At the PBEsol on HSE06 geometries level, a Si dangling bond (backed by two Si and one O) (charge 0; spin moment 1 μB; 0.6 Å into the Si from the Si/SiO2 interface at the channel's upper face; nearest its centre are Si at 0.0 Å, O at 1.7 Å and Si at 2.3 Å) in a stack of HfO2/SiO2 on Si(001) (model 2) (remark: atoms' shifts narrowly missed their lab check; one small model of the interface) shows a defect-induced initial-state Si 2p CLS of a single atom at 0.0 Å from the centre of the defect of 0.09 eV, a defect-induced initial-state O 1s CLS of a single atom at 1.7 Å from the centre of the defect of 0.08 eV, an initial-state contribution to the defect-induced Si 2p binding-energy shift ΔE_B, averaged over 2 atoms at a distance of 2.3 Å from the defect center of 0.06 eV, a defect-induced initial-state Si 2p CLS of a single atom at 3.2 Å from the centre of the defect of 0.02 eV, a defect-induced initial-state Si 2p CLS of a single atom at 3.6 Å from the centre of the defect of 0.02 eV and a defect-induced initial-state Si 2p CLS of a single atom at 3.7 Å from the centre of the defect of 0.01 eV.
According to harmonic transition-state theory on optB88-vdW//rev-vdW-DF2, the reaction BH3* → BH2* + H* on Rh(111) precovered with 1.3 acac per nm² (1.57 nm² cell, acac: acetylacetonate) (remark: the same calculation in rev-vdW-DF2 missed its lab check on clean surfaces' barriers; any barrier to entering the layer is left out) has a log10 of the reactive uptake coefficient at 300 °C, excluding site blocking by the layer of 0.0.